formula	space group	method	free-carrier plasma frequency [eV]	Fermi-surface rms average of vF [×10⁵ m/s]	resistivity–mean free path product (ρλ) [×10⁻¹⁶ Ω m²]	ħω_p,min [eV]	largest intraband plasma frequency [eV]	ρλ product along the best axis [×10⁻¹⁶ Ω m²]
IrNi14Pt	Amm2, no. 38	r²SCAN	4.70	2.99	8.54	3.94	5.36	6.63
Al3CoMn2	P4/mmm, no. 123	r²SCAN	3.08	3.56	21.0	3.00	3.23	17.8